SiOCH model surface of methylated a-SiO2 (2.8 Si-CH3/nm², 1.4 OH/nm²), H2 adsorbed on a full inhibitor layer of (dimethylamino)trimethylsilane (bound by SiMe3(NMe2) + H* → SiC3H9* + C2H7N; 0.7 per nm²), surface cell area 1.45 nm²; optB88-vdW//r2SCAN+rVV10 (remark: r2SCAN+rVV10 missed its lab check on layers' densities and losses; one patch of a glass that a learned potential made; the slab may have a lower form); molecular ΔE_ads (negative for binding): -0.06 eV
InGaZnO4 in the amorphous state, O atom (bonded to 2 Ga and 1 Zn; to 2 Ga and 2 Zn without the defect; 3.70 Å from the defect) at an O vacancy (charge 0; the missing O was bonded to 1 In, 1 Ga and 2 Zn; nearest metals Zn at 1.5 Å, Ga at 2.0 Å, Zn at 2.3 Å, In at 2.9 Å and Ga at 3.3 Å); HSE06 on r2SCAN geometries (remark: such values missed their lab check; a learned potential made the glass); ¹⁷O C_Q: 2.54 MHz